* LaSn3(100) covered by CoSi(100): r2SCAN+rVV10 interfacial work of separation 2.27 J/m^2, shortest interatomic distance across the interface 2.43 Å, Φ(CoSi) − Φ(LaSn3) 1.28 eV
* InAs(100) covered by BiOCl(001): r2SCAN+rVV10 interfacial work of separation 0.222 J/m^2, shortest interatomic distance across the interface 3.25 Å, dipole-induced potential shift at the interface -0.188 eV
* I4/mcm V5Si3(100) on P-6m2 MoC(10-10): r2SCAN+rVV10 interfacial work of separation 5.37 J/m^2, shortest interatomic distance across the interface 1.95 Å, Φ(V5Si3) − Φ(MoC) -1.57 eV
* Pm-3m CoAl(110) on C2/m CoGe(110): r2SCAN+rVV10 interfacial work of separation 3.77 J/m^2, shortest interatomic distance across the interface 2.26 Å, Φ(CoAl) − Φ(CoGe) 0.0841 eV